crystal	symmetry	system	method	result
A15 Ta₃Sb(100)	-	top layer Ta₂Sb, then Ta	DFT (r2SCAN)	work function 4.07 eV
cubic CuTi₂S₄(111)	-	top layer half a plane of Ti, then Cu	DFT (r2SCAN)	surface energy 0.81 J/m²
Ag2MgGeSe4	I-4	(103) surface, ending in Se over Mg and, on the other side, ending in Ge over Se and Ag	r2SCAN+rVV10	mean surface energy 0.59 J/m²; mean tensile surface stress averaged over directions 0.0 N/m
monoclinic KTaS₅	P2₁/c	point defect N_S, crystallographic site 4e, x/a = 0.11, y/b = 0.73, z/c = 0.74	r2SCAN with HSE06 band edges	unpaired electrons (charge +1) 0.00; unpaired electrons (charge 0) 1; unpaired electrons (charge -1) 0.00